| compound | symmetry | system | functional | remark | result |
|---|---|---|---|---|---|
| Ba1 Ir1 Rh1 Sn2 | #119 | K_Ba defect, 1 in 5 | PBEsol | - | density of states within about 0.4 eV of the Fermi level 0.400 states/eV per atom |
| La4 O12 Ti3 | #148 | Bi_Ti defect (site 2 of 2), 1 in 6 | LDA | doubtful: it includes the strain energy of another functional's geometry | substitution energy 8.3 eV |
| Pd3 Pt4 Si8 Ti1 | #6 | - | r2SCAN | - | lattice constant a 5.583 Å; lattice constant b 3.511 Å; lattice constant c 12.33 Å |
| chalcopyrite CuBS2 | - | - | MACE-MPA-0 (machine-learned potential) | - | elastic constant C44 57.71 GPa; Poisson's ratio (Hill average) 0.307; longitudinal speed of sound in a polycrystal 6.511 km/s; transverse speed of sound in a polycrystal 3.436 km/s; elastic Debye temperature 471.1 K |
| KHSeO3 | P-1 | N substituting for O (next to 1 H and 1 Se), 1 in 12 | HSEsol | - | calculated widest gap near the Fermi level 2.938 eV; calculated gap between filled and empty levels 2.424 eV; net spin moment of the cell 1 μB; largest spin moment on one atom 0.601 μB |
| Au1 Cu4 | #71 | V_Cu^0 defect (next to 1 Au and 11 Cu), 35-atom cell | BEEF-vdW | - | density of states within about 0.4 eV of the Fermi level 0.291 states/eV per atom |
| In1 La6 Sn2 | #189 | - | LDA | - | density of states within about 0.2 eV of the Fermi level 1.433 states/eV per atom |
| C1 Hf1 N3 Ti3 | #221 | N_i^0 defect, 32-atom cell | HISS | - | density of states within about 0.4 eV of the Fermi level 0.268 states/eV per atom |
| Al4 Ir1 Rh1 | - | (010) surface slab, about 7 Å thick (on the ordered crystal's own axes), with Pt for the outermost Al | HSE06 | - | calculated band gap 0.0 eV |
| Ca2 Cl1 N1 (11-20) surface | #194 | 9.0 Å film | LDA | doubtful: the result may owe much to the strain of another method's geometry | ionization potential 3.8 eV |
| ordered Zr0.5Ti1.5V3Ir | #160 | - | r2SCAN | - | volume 15 Å³ per atom |
| YAgO | P4/nmm | - | r2SCAN | - | volume 18 Å³ per atom |
| GaF3 | R-3c | neutral F vacancy, 32-atom cell, F-rich | SevenNet-l3i5 (machine-learned potential) | - | defect formation energy 4.6 eV |
| Ta5WC6 | C2/m | neutral C vacancy (next to 6 Ta), 36-atom cell | r2SCAN | - | density of states within about 0.4 eV of the Fermi level 0.338 states/eV per atom |
| Hg1 S1 Sn1 | #156 | - | r2SCAN | doubtful: the gap is so narrow that the bands may be inverted | mean electron mass 0.24 electron masses |
| cubic BaFeO3 | - | Ta_Ba defect, 1 in 8 | r²SCAN-L | doubtful | net spin moment of the cell 28.26 μB |